DFT results

When yttrium indium sulfide (Y2In2S) (space group R-3m, #166) ((0001) biaxial strain, ε∥ = +2%, ε⊥ = 0) is calculated with r2SCAN+D3(BJ), the DOS near EF (about ±0.2 eV) is 0.592 states/eV per atom, the energy difference ΔE with respect to the unstrained lattice is 7.571 meV per atom and the mean biaxial stress (tension positive) is 2.216 GPa. When niobium nitride (NbN) (space group Pm-3m, #221) is calculated with PBEsol, the DOS near EF (about ±0.2 eV) is 0.814 states/eV per atom. When Hf2CB (space group I41/amd, #141) is calculated with TM, the DOS near EF (about ±0.2 eV) is 0.324 states/eV per atom. We ran r²SCAN on NaCl-type InTe ((111) biaxial strain, ε∥ = +2.4%, ε⊥ = 0) and found that its DOS near EF (about ±0.2 eV) is 0.515 states/eV per atom, its mean magnitude of the group velocity on the Fermi surface is 8.856 10⁵ m/s, its energy difference ΔE with respect to the unstrained lattice is 10.54 meV per atom and its mean biaxial stress (tension positive) is 2.167 GPa. When the Y-Cu-In compound YCuIn5 (space group P4/mmm, #123) is calculated with mBEEF, the DOS near EF (about ±0.2 eV) is 0.385 states/eV per atom. When Cu3PSe4 (space group P-43m, #215) (+1% (001) biaxial strain) is calculated with SCAN, the DOS near EF (about ±0.2 eV) is 0.313 states/eV per atom. When niobium molybdenum silicide (NbMoSi) (space group P-62m, #189) is calculated with BEEF-vdW, the DOS near EF (about ±0.2 eV) is 0.401 states/eV per atom. When the Sc-Al compound Sc3Al (space group Pm-3m, #221) is calculated with LDA, the DOS near EF (about ±0.2 eV) is 1.332 states/eV per atom and the mean magnitude of the group velocity on the Fermi surface is 2.390 10⁵ m/s. When the V-Cu compound V3Cu (space group Cmmm, #65) (pressure: 5 GPa) is calculated with r²SCAN, the DOS near EF (about ±0.2 eV) is 0.853 states/eV per atom and the mean magnitude of the group velocity on the Fermi surface is 3.510 10⁵ m/s. When Ca2La2Ir (space group P4/mmm) is calculated with vdW-DF-C09, the DOS near EF (about ±0.2 eV) is 0.789 states/eV per atom. We ran MS0 on ZrAuIn (space group P63/mmc) and found that its DOS near EF (about ±0.2 eV) is 0.292 states/eV per atom. We ran r²SCAN on the Hf-Ag-In compound Hf2AgIn (space group P4/mmm, #123) and found that its DOS near EF (about ±0.2 eV) is 0.721 states/eV per atom, its mean magnitude of the group velocity on the Fermi surface is 4.114 10⁵ m/s, its Drude plasma energy ħω_p averaged over directions is 4.569 eV, its ħω_p,ab is 4.899 eV, its Drude ħω_p (c-axis component) is 3.825 eV and its direction-averaged resistivity scaling figure of merit (ρ0λ) is 12.05 10⁻¹⁶ Ω m². When Zr4AuAlN2 (space group P-6m2) is calculated with LDA, the DOS near EF (about ±0.2 eV) is 0.521 states/eV per atom. When the Pd-Ag-Sn compound PdAg2Sn4 (space group R-3m, #166) (fixed PdCu2Sn4 cell) is calculated with r2SCAN+rVV10, the DOS near EF (about ±0.2 eV) is 0.342 states/eV per atom. We ran optB88-vdW on hafnium platinum telluride (Hf2PtTe6) (space group P-3m1, #164) and found that its DOS near EF (about ±0.2 eV) is 0.199 states/eV per atom. When RuN2 (space group Pnnm) (+4.5% uniaxial strain along [001]) is calculated with LDA (VWN) (remark: doubtful: the average over energy may be far from the value at the Fermi level itself, and can even change the other way), the DOS near EF (about ±0.2 eV) is 0.516 states/eV per atom. We ran SCAN on the Ba-La-Au-Ga compound BaLaAuGa (space group F-43m, #216) and found that its DOS near EF (about ±0.2 eV) is 0.701 states/eV per atom and its mean magnitude of the group velocity on the Fermi surface is 5.097 10⁵ m/s. When LaGa6Al (space group P4/mmm) is calculated with r2SCAN+SOC (remark: doubtful: the k-mesh, or the interpolation on it, may be too coarse), the DOS near EF (about ±0.2 eV) is 0.357 states/eV per atom. We ran HSE06 on SrPAs (space group Cmcm) (remark: doubtful) and found that its DOS near EF (about ±0.2 eV) is 0.261 states/eV per atom. When Ta2NbCN2 (space group Pm, #6) (shear strain of +3% between the [100] and [010] directions) is calculated with PBEsol, the DOS near EF (about ±0.2 eV) is 0.229 states/eV per atom, the energy difference ΔE with respect to the unstrained lattice is 4.914 meV per atom and the stress in shear is 4.589 GPa. When the Ta-Nb-Mo compound TaNb4Mo (space group Cmmm, #65) (uniaxial strain ∥ [100]: +1%) is calculated with r²SCAN, the DOS near EF (about ±0.2 eV) is 1.166 states/eV per atom, the energy difference ΔE with respect to the unstrained lattice is 1.042 meV per atom and the uniaxial tensile stress (negative in compression) is 1.794 GPa. We ran TM on NbMoCN (space group R3m, #160) (fixed NbZrCN cell) and found that its DOS near EF (about ±0.2 eV) is 0.432 states/eV per atom and its mean magnitude of the group velocity on the Fermi surface is 4.712 10⁵ m/s. When the Ti-V-Mn compound Ti2V3Mn (space group R-3m, #166) is calculated with r²SCAN, the DOS near EF (about ±0.2 eV) is 1.191 states/eV per atom. We ran PBEsol+SOC on cobalt aluminum germanide (Co4Al3Ge) (space group P4/mmm, #123) ((001) biaxial strain, ε∥ = -3%, ε⊥ = 0) and found that its DOS near EF (about ±0.2 eV) is 0.491 states/eV per atom, its largest on-site spin moment is 0.473 μ_B and its highest atom-resolved orbital moment mL in absolute value is 0.014 μ_B.